Computed values

Rh growth on the Rh(111) surface by thermal ALD with Rh(EtCp)(cod)/O<sub>3</sub> cycles, doses: 10 Pa for 2 s then 100 Pa for 10 s, with 5 s purges, cod: 1,5-cyclooctadiene
functional: a mean-field microkinetic model on optB88-vdW//rev-vdW-DF2 (worse than guessing on published processes)
remark: this model missed its lab check; the model has no sink for the precursor's carbon, so any that stays limits growth; no sign that the precursor is stable
atomic layer deposition window, upper temperature (scanned 50–400 °C): 400 °C

Ir(acac)(CO)<sub>2</sub>/O<sub>3</sub> thermal ALD of Ir on Ir(211) with an additional H<sub>2</sub> pulse after the O<sub>3</sub> step of each cycle, doses: 10 Pa for 2 s then 100 Pa for 10 s then 100 Pa for 10 s, with 5 s purges, acac: acetylacetonate
functional: a mean-field microkinetic model on optB88-vdW//rev-vdW-DF2 (worse than guessing on published processes)
remark: this model missed its lab check; every site acts as a step edge in the model; the precursor already loosens a ligand as it lands; the model has no sink for the precursor's carbon, so any that stays limits growth; no sign that the precursor is stable
atomic layer deposition window, upper temperature (scanned 50–400 °C): 275 °C

thermal ALD of Ru on Ru(10-15) from Ru(CH2CHCHCH2)(PhEt), then O2, then H2, doses: 10 Pa for 2 s then 100 Pa for 10 s then 100 Pa for 10 s, with 5 s purges, PhEt: ethylbenzene
functional: a mean-field microkinetic model on RPBE//rev-vdW-DF2 (worse than guessing on published processes)
remark: this model missed its lab check; every site acts as a step edge in the model; the precursor already loosens a ligand as it lands; the model has no sink for the precursor's carbon, so any that stays limits growth; no sign that the precursor is stable; the window has gaps; near this end, may be a numerical spike; near this end, growth that counts as self-limited may still rise with the dose; near this end, etching may be this functional's error
atomic layer deposition window, upper temperature (scanned 50–400 °C): 250 °C